Calculated properties

## reaction Rh(Me-amd)(CO)2* → Rh(CO)2* + Me-amd* on Rh(111) precovered with 11.4 Al per nm², 1.57 nm² cell, Me-amd: N,N'-dimethylacetamidinate
RPBE//rev-vdW-DF2 results
remark: the surface itself rearranges; the layer rearranges into a higher form than its reference, and a lower one may exist; an adsorbed state may be short-lived; it may split as it lands; the layer has a lower arrangement that the search missed; the search may have missed a lower arrangement of the layer; no saddle, as the path falls straight to the products; the top lies below the separated reactants or products
energy of the highest point on the proposed path relative to the adsorbed reactant: -0.38 eV

## loss of C₂H₅* from Zn(C₂H₅)* to leave Zn* on the Pt(111) facet
RPBE//rev-vdW-DF2 results
remark: no saddle, as the path falls straight to the products
energy of the highest point on the proposed path relative to the adsorbed reactant: 0.60 eV